gaseous BH2(NiPr2), name: (diisopropylamino)borane | ωB97X-D3(BJ) | Hirshfeld partial charge on boron 0.09 e | Hirshfeld atomic charge of each terminal H bound to the B centre -0.07 e | summed Hirshfeld atomic charges of the diisopropylamido ligand 0.06 e